Q: What does a mean-field microkinetic model on optB88-vdW//rev-vdW-DF2 (worse than guessing on published processes) give for thermal ALD of Mo on Mo(110) from Mo((CH3)3CN)2(N(CH3)2)2, then CH3OH (doses: 10 Pa for 2 s then 100 Pa for 10 s, with 5 s purges) (remark: this model missed its lab check; the model has no sink for the precursor's carbon, so any that stays limits growth; saturation is unsure, as dense layers rebuild the surface; no growth of Mo, with solid C favoured; that may be false, as this functional puts deposition too far uphill)?
A: The net Mo growth per cycle (100 °C) is 0.00 atoms/nm², the net Mo growth per cycle (300 °C) is 0.00 atoms/nm² and the net Mo growth per cycle (400 °C) is 0.00 atoms/nm².

Task: estimate the a mean-field microkinetic model on optB88-vdW//rev-vdW-DF2 (worse than guessing on published processes) result for thermal ALD of Mo3Si on Si-terminated Mo3Si(110) from Mo(PF3)6, then Si2Cl6, then H2 (doses: 10 Pa for 2 s then 100 Pa for 10 s then 100 Pa for 10 s, with 5 s purges) (remark: this model missed its lab check; no growth of Mo3Si; that may be false, as this functional puts deposition too far uphill; not yet steady).
Answer: net Mo growth per cycle (100 °C) 0.00 atoms/nm² and net Si growth per cycle (100 °C) 0.060 atoms/nm²

Q: What does a mean-field microkinetic model on RPBE//rev-vdW-DF2 (worse than guessing on published processes) give for thermal ALD of MoSi2 on Si-terminated tetragonal MoSi2(112) from Mo(N(CH3)2)4, then SiH3CH3 (doses: 10 Pa for 2 s then 100 Pa for 10 s, with 5 s purges) (remark: this model missed its lab check; growth from the precursor alone may be false; the model has no sink for the precursor's carbon, so any that stays limits growth; saturation is unsure, as dense layers rebuild the surface; no growth of MoSi2; that may be false, as this functional puts deposition too far uphill)?
A: The net Mo growth per cycle (100 °C) is 0.00 atoms/nm², the net Si growth per cycle (100 °C) is 0.00 atoms/nm², the net Mo growth per cycle (200 °C) is 0.00 atoms/nm² and the net Si growth per cycle (200 °C) is 0.00 atoms/nm².